Computed values

Compound	Space group	System	Method	Remark	Result
stishovite (silicon(IV) oxide)	-	+2% [110] uniaxial strain	BKS (force field)	-	energy relative to the unstrained cell 5.596 meV/atom; uniaxial stress, positive in tension 11.45 GPa
HfTiC2	P4/nmm	-	DFT (r2SCAN)	without LO-TO splitting	highest zone-center phonon frequency 696 cm-1